Simulation summary

DFT (r2SCAN) gives GePt<sub>3</sub>Si<sub>2</sub>Zr<sub>3</sub> (Imm2) (remark: doubtful) a m<sub>e</sub>* of 1.13 m_0.
DFT-PBEsol predicts that Al<sub>5</sub>P<sub>4</sub>Sb (I-4) (remark: doubtful) has a m<sub>e</sub>* of 0.31 m_0.
DFT (r2SCAN) predicts that Ba<sub>2</sub>IO<sub>6</sub>Tl (R-3) has a m<sub>e</sub>* of 0.62 m_0.
DFT-PBEsol predicts that Ba2AuP (Fm-3m) has a m<sub>e</sub>* of 0.13 m_0.
r2SCAN+D3(BJ)-ATM gives CsLuTeSe (R3m) a m<sub>e</sub>* of 0.45 m_0.
MVS gives Al<sub>4</sub>Ga<sub>3</sub>InP<sub>8</sub> (R3m) a m<sub>e</sub>* of 0.35 m_0.
rev-vdW-DF2 predicts that F<sub>6</sub>SrTe (C2/m) (remark: doubtful) has a m<sub>e</sub>* of 1.23 m_0.
DFT (LDA) predicts that Al<sub>2</sub>S<sub>2</sub>Te (I4<sub>1</sub>md) has a m<sub>e</sub>* of 0.34 m_0.
DFT (r2SCAN) predicts that Li<sub>3</sub>NbTe<sub>4</sub> (P-43m) has a m<sub>e</sub>* of 1.35 m_0.
DFT-PBEsol predicts that F<sub>2</sub>O<sub>6</sub>ScSe<sub>2</sub>Y (Pm) has a m<sub>e</sub>* of 2.40 m_0.
DFT (LDA) gives K2AuCuTe2 (C2/m) a m<sub>e</sub>* of 0.29 m_0.
r2SCAN+D3(BJ) predicts that ClScSe (Pmmn) has a m<sub>e</sub>* of 1.98 m_0.
DFT-PBEsol gives Li2CdSiSeTe3 (Cm) (remark: doubtful) a m<sub>e</sub>* of 0.23 m_0.
DFT-PBEsol gives Zn5S2SeTe2 (Cm) a m<sub>e</sub>* of 0.11 m_0.
DFT (r2SCAN) gives Li<sub>2</sub>LuSe<sub>4</sub>Y (P2/m) (remark: doubtful) a m<sub>e</sub>* of 0.44 m_0.
rev-vdW-DF2 predicts that IrNaS<sub>2</sub> (P-3m1) has a m<sub>e</sub>* of 0.37 m_0.
hybrid DFT (HSE06) predicts that BiInO<sub>8</sub>V<sub>2</sub> (I-4m2) has a m<sub>e</sub>* of 2.53 m_0.
DFT-PBEsol gives OSe<sub>3</sub>Sr<sub>4</sub> (P4/mmm) a m<sub>e</sub>* of 0.42 m_0.
DFT (r2SCAN) predicts that As1 Ca2 Cs1 Rb1 Sb1 (P4mm, #99) has a m<sub>e</sub>* of 0.26 m_0.
DFT (r2SCAN) gives Ba<sub>2</sub>O<sub>6</sub>SnZr (P4/mmm) a m<sub>e</sub>* of 0.33 m_0.
DFT-PBEsol gives AlCa<sub>2</sub>NbO<sub>6</sub> (I4/m) (remark: doubtful) a m<sub>e</sub>* of 1.38 m_0.
r2SCAN+D3(BJ)-ATM predicts that potassium zirconium fluoride (K<sub>2</sub>ZrF<sub>6</sub>) (P-31m) has a m<sub>e</sub>* of 2.49 m_0.
PBEsol+U gives RbZn4P3 (R-3m) a m<sub>e</sub>* of 0.29 m_0.
hybrid DFT (HSE06) predicts that CaF<sub>6</sub>K<sub>2</sub>Zn (Fm-3m) has a m<sub>e</sub>* of 0.53 m_0.
DFT (r2SCAN) gives CdMg<sub>2</sub>O<sub>5</sub>Zn<sub>2</sub> (R3m) a m<sub>e</sub>* of 0.27 m_0.
DFT-PBEsol predicts that LiNb<sub>2</sub>O<sub>8</sub>Ta (Cm) (remark: doubtful) has a m<sub>e</sub>* of 1.38 m_0.
DFT-PBEsol gives ScIn2GaO6 (P-6m2) a m<sub>e</sub>* of 0.24 m_0.
DFT (r2SCAN) predicts that CdClO<sub>2</sub>P (P2<sub>1</sub>/m) has a m<sub>e</sub>* of 1.14 m_0.
DFT (LDA) gives CaMgMoO<sub>6</sub>Sr (F-43m) a m<sub>e</sub>* of 0.95 m_0.
DFT (LDA) gives CsH<sub>6</sub>KRbRh (P3m1) a m<sub>e</sub>* of 0.59 m_0.
r2SCAN+D3(BJ) gives GeS<sub>6</sub>Se<sub>2</sub>Si<sub>3</sub> (P1) a m<sub>e</sub>* of 0.97 m_0.
AK13 predicts that AcBLi<sub>2</sub>S<sub>3</sub>Se (Cm) has a m<sub>e</sub>* of 0.55 m_0.